Simulation summary

[r²SCAN] hexagonal Ta5CN4 in No. 187, F_N (site 2 of 2), 1 in 16: substitution energy = 1.91 eV
[rVV10] trigonal GaAlTeS in No. 156, Sb_Te, 1 in 9: substitution energy = 1.12 eV
[PBEsol] monoclinic Zn2Si2P3As in No. 5, Sb_As, 1 in 4: substitution energy = 0.84 eV
[r²SCAN] Cu2NiAsS4 in I-42m, Cd substituting for Ni, 1 in 4: substitution energy = -0.54 eV
[rVV10] tetragonal GeS2 (germanium(IV) sulfide) in No. 137, Bi_S, 1 in 16: substitution energy = 1.31 eV
[r²SCAN] tetragonal MgAu5As in No. 123, Ni_Au (10-fold site), 1 in 20: substitution energy = 0.07 eV
[PBEsol] rhombohedral CsLi2BiBr6 in No. 148, Pd_Li, 1 in 6: substitution energy = 3.66 eV
[vdW-DF2] CdZn3Se4 in P-4m2, P substituting for Se (next to 4 Zn), 1 in 16 (remark: doubtful: it includes the strain energy of another functional's geometry): substitution energy = 1.65 eV
[optB86b-vdW] kesterite-type CZGS, Pd_Cu (site 1 of 2), 1 in 8 (remark: doubtful: it includes the strain energy of another functional's geometry): substitution energy = 1.09 eV
[r²SCAN] rhombohedral KLa2TaO6 in No. 146, Cs_K, 1 in 4: substitution energy = 0.66 eV
[vdW-DF3-opt1] HfPtSi in Pnma, Nb substituting for Hf, 1 in 8 (remark: doubtful: it includes the strain energy of another functional's geometry): substitution energy = 0.93 eV
[SevenNet-l3i5 (machine-learned potential)] rhombohedral SrCa8Sb6 in No. 148, Sn_Sb, 1 in 12: substitution energy = 1.17 eV
[PBEsol] monoclinic BiO2 (bismuth tetroxide) in No. 15, Zr_Bi (6-fold site), 1 in 12 (remark: doubtful: it relaxed to a cell whose proportions differ from the given one's by over 8%): substitution energy = -5.98 eV
[SevenNet-0 (machine-learned potential)] monoclinic Cu2CdSnSTe3 in No. 8, As_Te (site 2 of 2), 1 in 12: substitution energy = 0.62 eV
[PBEsol] Sc8As3Se4 in C2/m, Ga substituting for As (site 2 of 2), 1 in 6: substitution energy = 1.96 eV
[r²SCAN] hexagonal Y2NiGe3 in No. 191, Fe_Ni, 1 in 4: substitution energy = 1.39 eV
[HSE06] rhombohedral Zr2PdAl3 in No. 166, Ta_Zr, 1 in 8: substitution energy = 0.75 eV
[PBEsol] rhombohedral LaYGeSe in No. 160, Sb_Ge, 1 in 7: substitution energy = -0.78 eV
[optB86b-vdW] MgPd3O6 in Cmmm, Na substituting for Mg, 1 in 4 (remark: doubtful: it includes the strain energy of another functional's geometry): substitution energy = 3.33 eV
[r2SCAN+D3(BJ)-ATM] GaSe in P-6m2, Hf substituting for Ga (site 1 of 2), 1 in 16: substitution energy = 1.01 eV
[r²SCAN] orthorhombic MoPt6Ni5 in No. 65, Cu_Pt (next to 2 Mo, 6 Ni and 4 Pt), 1 in 18 (remark: doubtful): substitution energy = 0.36 eV
[rVV10] 1T-hafnium disulphide in No. 164, Zn_Hf, 1 in 9: substitution energy = 5.44 eV
[rev-vdW-DF2] rhombohedral MoAl5 in No. 167, Bi_Mo, 1 in 8 (remark: doubtful: it includes the strain energy of another functional's geometry): substitution energy = 4.97 eV
[r²SCAN] monoclinic W3Mo in No. 12, Ta_Mo, 1 in 8: substitution energy = -0.52 eV
[PBEsol] orthorhombic TlCuHfS3 in No. 63, N_S (3-fold site), 1 in 18: substitution energy = 1.84 eV
[HSE06] cubic Ir7Cu in No. 225, Li_Cu, 1 in 4: substitution energy = -1.34 eV
[TM] cubic Ru2GeSi in No. 225, Fe_Ru, 1 in 16 (remark: doubtful: it includes the strain energy of another functional's geometry): substitution energy = 0.70 eV
[HSE06] trigonal Pd2Si (dipalladium silicide) in No. 157, Au_Pd (4-fold site), 1 in 18: substitution energy = 1.37 eV
[r2SCAN+rVV10] Sn2BiTaO6 in R3, Sb substituting for Sn (site 2 of 2), 1 in 8 (remark: doubtful): substitution energy = 1.90 eV
[MACE-MPA-0 (machine-learned potential)] perovskite Ti3AlC, Nb_Ti, 1 in 24: substitution energy = 0.49 eV
[PBEsol] A15 Mo3Ge in No. 223, Fe_Mo, 1 in 24: substitution energy = 0.83 eV
[r²SCAN] trigonal TaVN in No. 156, Nb_Ta, 1 in 9: substitution energy = 0.03 eV